Relaxed structures from a DFT study of a free-standing 0.63 nm thick (11-20) film of Pd2Al3 (P-3m1); 3 atomic layers

They can include metastable forms, forms that only their symmetry keeps from distorting, and reference structures, such as a clean host or a free molecule. Many lattices were held, and may come from another functional.

A film (9 Al and 6 Pd atoms), relaxed in PBEsol:
15
Lattice="5.1589 0 0 0 7.3065 0 0 0 19.2" pbc="T T F"
Al 0 0 7.471
Pd 0.789 2.422 7.58
Al 3.333 2.512 7.588
Al 1.825 4.794 7.588
Pd 4.37 4.885 7.58
Al 1.811 1.223 9.6
Pd 4.318 1.169 9.6
Al 0 3.653 9.6
Pd 0.841 6.137 9.6
Al 3.348 6.084 9.6
Pd 0.789 2.422 11.62
Al 3.333 2.512 11.612
Al 1.825 4.794 11.612
Pd 4.37 4.885 11.62
Al 0 0 11.729

A film (9 Al and 6 Pd atoms), relaxed in r2SCAN:
15
Lattice="5.1589 0 0 0 7.3065 0 0 0 19.2" pbc="T T F"
Al 0 0 7.469
Pd 0.794 2.419 7.574
Al 3.334 2.512 7.578
Al 1.824 4.795 7.578
Pd 4.365 4.887 7.574
Al 1.81 1.222 9.6
Pd 4.313 1.173 9.6
Al 0 3.653 9.6
Pd 0.846 6.133 9.6
Al 3.349 6.084 9.6
Pd 0.794 2.419 11.626
Al 3.334 2.512 11.622
Al 1.824 4.795 11.622
Pd 4.365 4.887 11.626
Al 0 0 11.731
